First-principles data

Formula	System	Functional	Remark	C_Q(⁶⁷Zn) [MHz]
non-crystalline InGaZnO₄ formed by cooling at 3 kelvin per picosecond	Zn atom (bonded to 4 O; 3.98 Å from the defect) at interstitial H (charge +1; as a hydroxyl; nearest metals In at 2.3 Å, Zn at 2.4 Å, Zn at 2.4 Å, Ga at 2.7 Å and In at 2.8 Å)	HSE06 on r2SCAN geometries	such values missed their lab check; a learned potential made the glass; includes a lasting rearrangement of the glass	13.3